DFT results

Within optB88-vdW//rev-vdW-DF2, SiClN(CH3)2(a) → N(CH3)2(a) + SiCl(a) at the Si-terminated Mo5Si3(110) surface (remark: the same calculation in rev-vdW-DF2 missed its lab check) is found to have an activation barrier from the adsorbed reactant of 0.95 eV.

Within rev-vdW-DF2, Ru(chd)(CO)3* → Ru(CO)3* + chd* on Ru(10-15) (chd: 1,3-cyclohexadiene) (remark: this method missed its lab check; the barrier may be far too high, as the path may not begin at the reactant's lowest pose; it probably has a faster way to split; DFT didn't follow the whole path) is found to have an activation barrier from the adsorbed reactant of 1.11 eV.

Within RPBE//rev-vdW-DF2, the SiH3SiHSiH3–H bond-breaking step Si3H8* → SiH3SiHSiH3* + H* on Si-terminated CoSi2(111) with 3.4 acac nm⁻² preadsorbed (1.49 nm² cell, acac: acetylacetonate) (remark: the layer has a lower arrangement that the search missed; the barrier may be too high, as the path starts above the reactants' lowest state; the surface itself rearranges; the layer rearranges into a higher form than its reference, and a lower one may exist; the barrier may be too low, as DFT didn't follow the whole path; the reactant is unbound in this method, so this means little) is found to have an activation barrier from the adsorbed reactant of 2.31 eV.

the dissociation of adsorbed HCHO to adsorbed CH2 and O on Rh(111) with 1.9 preadsorbed acetylacetonate ligands per nm² (1.57 nm² cell, acac: acetylacetonate) was studied in rev-vdW-DF2 (remark: this method missed its lab check on clean surfaces' barriers), where its activation barrier from the adsorbed reactant equals 1.11 eV and its reverse activation barrier from the separately adsorbed products equals 1.28 eV.

splitting of chemisorbed CH3CHNCH3 into adsorbed CH3CNCH3 and a hydrogen adatom on Al-terminated NiAl(100) was studied in r2SCAN+rVV10//rev-vdW-DF2 (remark: the same calculation in rev-vdW-DF2 missed its lab check), where its activation barrier from the adsorbed reactant equals 0.55 eV and its energy of the transition state relative to the gas-phase reactant equals -2.10 eV.

Within r2SCAN+rVV10//rev-vdW-DF2, the elementary step HCHO* → HCO* + H* on I-covered Mo(110) with 6.2 preadsorbed I atoms per nm² (1.12 nm² cell) (remark: the same calculation in rev-vdW-DF2 missed its lab check on clean surfaces' barriers) is found to have an activation barrier from the adsorbed reactant of 0.38 eV, a reverse activation barrier from the separately adsorbed products of 1.10 eV and an energy of the transition state less that on the clean surface, both relative to the gas of 1.01 eV.

Within rev-vdW-DF2, SiH3Cl(ads) → SiH3(ads) + Cl(ads) on Si-terminated tetragonal WSi2(112), N(CH3)2-precovered at 4.0 nm⁻² (1.24 nm² cell) (remark: this method missed its lab check on clean surfaces' barriers; the barrier may be too high, as the path starts above the reactants' lowest state) is found to have an activation barrier from the adsorbed reactant of 1.40 eV, a reverse activation barrier from the separately adsorbed products of 2.20 eV, an energy of the transition state relative to the gas-phase reactant of 1.09 eV and an energy of the transition state less that on the clean surface, both relative to the gas of 1.16 eV.

Within rev-vdW-DF2, the surface reaction CH2CHC* → CHCHC* + H* over η2-CuAl(001) (Al/Cu termination, b < c < a setting) (remark: this method missed its lab check) is found to have an activation barrier from the adsorbed reactant of 1.43 eV.

the reaction Ni(tmeda)(C2H5)Cl* → Ni(tmeda)(C2H4)Cl* + H* on Ni(111) (tmeda: tetramethylethylenediamine) was studied in optB88-vdW//rev-vdW-DF2 (remark: the same calculation in rev-vdW-DF2 missed its lab check), where its activation barrier from the adsorbed reactant equals 0.67 eV.

Within optB88-vdW//rev-vdW-DF2, the reaction SiH3Cl* → SiH3* + Cl* on Si-terminated PtSi(011) (axes b < a < c) precovered with 6.3 Cl per nm² (1.58 nm² cell) (remark: the same calculation in rev-vdW-DF2 missed its lab check on clean surfaces' barriers; the surface itself rearranges) is found to have an activation barrier from the adsorbed reactant of 1.94 eV, an energy of the transition state relative to the gas-phase reactant of 1.57 eV and an energy of the transition state less that on the clean surface, both relative to the gas of 1.46 eV.

I transfer from adsorbed SiBrI to the Si/Ti-terminated C54-TiSi2(131) surface (unit cell with a < b < c) to give SiBr* and I* was studied in rev-vdW-DF2 (remark: this method missed its lab check; a bond is so stretched that an adsorbate may be little more than its pieces; the saddle has no imaginary mode on a rigid slab; further bonds break past the saddle; the top lies below the separated reactants or products), where its activation barrier from the adsorbed reactant equals 0.04 eV.

the surface reaction Si2Cl6(ads) → 2 SiCl3(ads) on Si-terminated NbSi2(10-12) with 3.3 N(CH3)2 per nm² coadsorbed (1.53 nm² cell) was studied in r2SCAN+rVV10//rev-vdW-DF2 (remark: the same calculation in rev-vdW-DF2 missed its lab check on clean surfaces' barriers; an adsorbed state may be short-lived; the surface itself rearranges; the layer rearranges into a higher form than its reference, and a lower one may exist; the search may have missed a lower arrangement of the layer; a lower path, on which other bonds change too, may exist; only an estimate, as no saddle converged), where its activation barrier from the adsorbed reactant equals 1.91 eV.

Within optB88-vdW//rev-vdW-DF2, the reaction SiH3CH3* → CH3* + SiH3* on Ru/Si-terminated CsCl-type RuSi(110) precovered with 6.2 CO per nm² (0.97 nm² cell) (remark: the same calculation in rev-vdW-DF2 missed its lab check on clean surfaces' barriers; it may split as it lands; the surface itself rearranges) is found to have an activation barrier from the adsorbed reactant of 1.52 eV.

Within RPBE//rev-vdW-DF2, the reaction NH2NH* → NHNH* + H* on Pt(111) is found to have an activation barrier from the adsorbed reactant of 1.01 eV.

Within optB88-vdW//rev-vdW-DF2, the dissociation of adsorbed N2O to adsorbed N2 and O on Ir(111) with 3.1 preadsorbed acetylacetonate ligands per nm² (1.61 nm² cell, acac: acetylacetonate) (remark: the same calculation in rev-vdW-DF2 missed its lab check on clean surfaces' barriers; an adsorbed state may be short-lived; the layer has a lower arrangement that the search missed; the search may have missed a lower arrangement of the layer) is found to have an activation barrier from the adsorbed reactant of 0.02 eV.

the reaction H2* → 2 H* on Ni/Si-terminated NiSi(111) precovered with 1.9 (EtCp) per nm² (1.54 nm² cell) was studied in optB88-vdW//rev-vdW-DF2 (remark: the same calculation in rev-vdW-DF2 missed its lab check on clean surfaces' barriers), where its activation barrier from the adsorbed reactant equals 0.34 eV and its reverse activation barrier from the separately adsorbed products equals 1.46 eV.

Within r2SCAN+rVV10//rev-vdW-DF2, the reaction AlH2(EtCp)* → AlH(EtCp)* + H* on Al-terminated Ni2Al3(10-11) (remark: the same calculation in rev-vdW-DF2 missed its lab check; an adsorbate's ring lies on the surface, and has nearly left its metal) is found to have an activation barrier from the adsorbed reactant of 0.47 eV.

Within RPBE//rev-vdW-DF2, the reaction AlH2(N(CH3)2)* → AlH2* + N(CH3)2* on Al-terminated D023-ZrAl3(110) is found to have an activation barrier from the adsorbed reactant of 0.70 eV and an energy of the transition state relative to the gas-phase reactant of -0.95 eV.

surface reaction Mo(C6H6)2* → Mo(C6H6)* + C6H6* over Si-terminated tetragonal MoSi2(112) pre-covered by 4.8 adsorbed CH3 per square nanometre (1.65 nm² cell) was studied in RPBE//rev-vdW-DF2 (remark: the barrier may be too high, as the path starts above the reactants' lowest state; the layer rearranges into a higher form than its reference, and a lower one may exist; the path may rise further; only an estimate, as no saddle converged; the reactant is unbound in this method, so this means little), where its activation barrier from the adsorbed reactant equals 2.33 eV.

the reaction Ru(acac)2(CO)2* → Ru(acac)(CO)2* + acac* on Al-terminated RuAl(100) precovered with 11.2 H per nm² (1.61 nm² cell, acac: acetylacetonate) was studied in rev-vdW-DF2 (remark: this method missed its lab check on clean surfaces' barriers; the saddle is mainly another motion than the bond's breaking), where its activation barrier from the adsorbed reactant equals 0.62 eV.

SiH2I2(ads) → SiH2I(ads) + I(ads) on TaSi2(10-12) (Si termination, Cl precoverage 9.2 nm⁻²) (1.53 nm² cell) was studied in RPBE//rev-vdW-DF2 (remark: the surface itself rearranges; the layer rearranges into a lower form than its reference; it may split as it lands; the layer has a lower arrangement that the search missed; the barrier may be too high, as the path starts above the reactants' lowest state; counts from the reactant's rearranged layer; the top may be too high, as its layer is in a higher form than the reactant's; may include a further rebuilding of the surface; the layer is metastable; DFT didn't follow the whole path; the reactant is unbound in this method, so this means little), where its activation barrier from the adsorbed reactant equals 3.86 eV.

Within RPBE//rev-vdW-DF2, the reaction SiCl3F* → SiCl3* + F* on Si-terminated ZrSi2(021) (axes c < a < b) (remark: a lower path, on which other bonds change too, may exist; DFT didn't follow the whole path; the reactant is unbound in this method, so this means little) is found to have an activation barrier from the adsorbed reactant of 1.20 eV.